Co4FePtNi12 in P-1 | EAM (force field) | bulk modulus: 182 GPa
tetragonal Ti2Pt2GaSb in I-42d, (110)-oriented surface, thickness t = 10.7 Å | LAK | electron affinity: 4.18 eV
tetragonal FrLiMgTe2 in I-4m2, (100)-oriented surface, thickness t = 6.9 Å | BEEF-vdW (remark: doubtful: the cells may differ in a second way, such as a distortion that only some of them made, so their differences needn't come from the stated change) | electron affinity: 3.38 eV
tetragonal NiCuZnAl in P4mm | hybrid DFT (HSE06) | density of states within about 0.4 eV of the Fermi level: 0.256 states/eV per atom
CaPd2Sb in Pnma, (001) surface, 9.1 Å film | PET-OMat-S (machine-learned potential) | surface energy: 0.83 J/m2
orthorhombic La2Ir2Ni in Immm, (100)-oriented surface, thickness t = 8.5 Å | MS0 | density of states within about 0.2 eV of the Fermi level: 0.861 states/eV per atom
rhombohedral Zr8C5N3 in R-3m, B substitutional on C (site 2 of 3), site fraction 1/10 | r2SCAN+SOC | density of states within about 0.4 eV of the Fermi level: 0.222 states/eV per atom
tetragonal Y3Sc4N7 in I4mm, Zr substitutional on Sc (site 1 of 4), 25% Zr doping | vdW-DF3-opt1 | computed gap between filled and empty levels: 0.000 eV
MoSi2C3 in P63mc, neutral C vacancy (next to 3 Mo and 1 Si), 48-atom cell | DFT (r2SCAN) | mean outward shift of the defect site's first shell of neighbours: -0.153 Å | largest shift of a host atom: 0.203 Å
orthorhombic Mn4Ir2Rh4Pt2Al3Ga in Fmm2 | DFT (r2SCAN) | density of states within about 0.4 eV of the Fermi level: 0.219 states/eV per atom | spin polarisation near the Fermi level: 51.59 % | largest spin moment on one atom: 3.865 μB
RbLiTe in P4/nmm, Cs substituting for Rb, 1 in 16 | DFT (r2SCAN) | computed widest gap near the Fermi level: 2.849 eV | computed gap between filled and empty levels: 2.849 eV
Li2TeCl6 in P-31m, sheet, 1 layer | r2SCAN+D3(BJ)-ATM | formation energy: -1.33 eV/atom
rhombohedral Bi2SbTe in R-3m, (10-10)-oriented surface, thickness t = 8.0 Å | DFT (r2SCAN) (remark: doubtful: it includes the strain energy of another functional's geometry) | surface energy: 0.30 J/m2
tetragonal VRh3Ga2 in P4/mmm, (110)-oriented surface, thickness t = 4.0 Å | HSE12s | density of states within about 0.2 eV of the Fermi level: 0.793 states/eV per atom
triclinic Sn3Si5C2Ge6 in P1, neutral Si-site vacancy (site 1 of 5), 32 atoms per supercell | DFT (r2SCAN) | mean outward shift of the defect site's first shell of neighbours: 0.131 Å | largest shift of a host atom: 0.665 Å
hexagonal NiSn3 in P63/m, (0001)-oriented surface, thickness t = 7.9 Å | DFT (PBEsol) | work function: 4.14 eV
tetragonal Fe2CoPt in I-4m2, (100)-oriented surface, thickness t = 5.4 Å | HISS | computed band gap: 0.00 eV
orthorhombic Co4PdNi in Amm2, (110)-oriented surface, thickness t = 4.3 Å | DFT (r2SCAN) | density of states within about 0.2 eV of the Fermi level: 0.923 states/eV per atom | spin polarisation near the Fermi level: -65.67 % | largest spin moment on one atom: 2.078 μB
triclinic Pd4CdGa in P1 | DFT (PBEsol) | volume: 15.2 Å³/atom
TiTaIr2 in P4/mmm | DFT (r2SCAN) | volume: 15.3 Å³/atom
rhombohedral BaSrCuGe in R3m | DFT (PBEsol) | bulk modulus: 18 GPa
monoclinic Bi2Si2O7 in C2/m | SevenNet-0+D3(BJ) (machine-learned potential) (remark: without LO-TO splitting) | highest zone-center phonon frequency: 1011 cm-1
tetragonal V3Mn2Fe in P4/mmm | DFT (PBEsol) | computed band gap: 0.00 eV
LiTiSi2O6 pyroxene, (110)-oriented surface, thickness t = 12.6 Å | PBEsol+U | largest spin moment on one atom: 0.938 μB
tetragonal Ta4NiP in P4/mcc, (101)-oriented surface, thickness t = 5.7 Å | PBEsol+DMFT | largest lasting moment of a d shell in the paramagnet: 0.070 μB | largest instantaneous moment of a d shell: 1.093 μB | mass enhancement of the quasiparticles: 1.038
orthorhombic RuNi5Al6 in Cmmm, (010)-oriented surface, thickness t = 18.4 Å | PET-OMat-S (machine-learned potential) | surface energy: 1.59 J/m2
Sc2PtPd in Fm-3m | vdW-DF-cx (remark: doubtful: it includes the strain energy of another functional's geometry) | formation energy: -1.08 eV/atom
monoclinic HgIn2PbCl4 in C2/m, (010)-oriented surface, thickness t = 8.7 Å | hybrid DFT (HSE06) | surface energy: 0.11 J/m2
Pt4Ag in R-3m, neutral Pt vacancy (next to 12 Pt), 35-atom cell, Ag-rich | DFT (r2SCAN) | formation energy: 0.53 eV
VSi2O6 in C2/c, (001) surface, 7.5 Å film | hybrid DFT (HSE06) (remark: doubtful: the run may have ended in a false, metastable or unconverged electronic or spin state) | work function: 6.99 eV
MgPbSnS3 in P3m1, Ag substituting for Sn (site 1 of 2), 1 in 8 | DFT-LDA | substitution energy: 0.58 eV
β-platinum(IV) oxide, (100)-oriented surface, thickness t = 6.7 Å | DFT (r2SCAN) | work function: 6.84 eV